Simulation summary

Formula, Symmetry, Case, Functional, Remark, Result
Li11Ti5O16, P-1, -, r²SCAN, -, mass density 3.35 g/cm^3
Bi8In3IrTa3SbO28, P1, (011) surface, r²SCAN, may be polar, specific surface energy 0.9 J/m2
copper monoxide, "P4₂/mmc, #131", (101)-oriented surface, r2SCAN+U+rVV10, -, specific surface energy 1.2 J/m2
PbMg₈Cd₁₅Zn₈O₃₂, "C2/m, #12", -, r2SCANh, -, net spin moment 0.0 Bohr magnetons per atom
Rb₈AuMo₈Sb₇O₄₈, "C2, #5", -, HSE06, -, computed electronic band gap E_g with SOC included 2.90 eV
ScZr₂Pd₂, "I4/mmm, #139", -, r²SCAN, -, shear elastic modulus 43.2 GPa; Young's modulus E 116 GPa
TcAl6, Cmcm, -, r²SCAN, -, net spin moment 0.0 Bohr magnetons per atom
NiPt₂Te₂, "R3̄m, #166", (101̄7)-oriented surface, "learned potential, on a structure that it relaxed and DFT didn't", -, hydrogen adsorption energy predicted by a machine-learning interatomic potential on a structure optimised by the potential rather than by DFT -0.05 eV